We ran r2SCAN meta-GGA on Sr2Ag4Al3 in Fmmm and found that its hyperbolic spectral bandwidth Δ(ħω) is 0.00 eV and its average imaginary part of the interband relative permittivity (800–2500 nm) is 41.

When Ca3Cu4Zn4 in Immm is calculated with r2SCAN meta-GGA, the hyperbolic spectral bandwidth Δ(ħω) is 0.00 eV and the average imaginary part of the interband relative permittivity (800–2500 nm) is 37.

When La6YAg5 in Cmmm is calculated with r2SCAN meta-GGA, the hyperbolic spectral bandwidth Δ(ħω) is 0.00 eV and the average imaginary part of the interband relative permittivity (800–2500 nm) is 49.

When Sb2Se in C2/m is calculated with r2SCAN+rVV10, the hyperbolic spectral bandwidth Δ(ħω) is 0.00 eV and the average imaginary part of the interband relative permittivity (800–2500 nm) is 28.

We ran r2SCAN meta-GGA on Ba2Zn15In2 in R-3m and found that its hyperbolic spectral bandwidth Δ(ħω) is 0.00 eV and its average imaginary part of the interband relative permittivity (800–2500 nm) is 70.

When NiRh2Pd in P4/mmm is calculated with r2SCAN meta-GGA, the hyperbolic spectral bandwidth Δ(ħω) is 0.00 eV and the average imaginary part of the interband relative permittivity (800–2500 nm) is 58.

We ran r2SCAN meta-GGA on Sc4Mg2Zr in Cmmm and found that its hyperbolic spectral bandwidth Δ(ħω) is 0.00 eV and its average imaginary part of the interband relative permittivity (800–2500 nm) is 47.

When Sr2Pt2Bi3 in C2/m is calculated with r2SCAN+rVV10, the hyperbolic spectral bandwidth Δ(ħω) is 0.00 eV and the average imaginary part of the interband relative permittivity (800–2500 nm) is 34.